Formula & Space group & System & Method & Computed E_gap [eV] \\
\hline
Ca3Al2Si2 & Immm & (010) surface, 6.7 Å film & HSE06 & 0.00 \\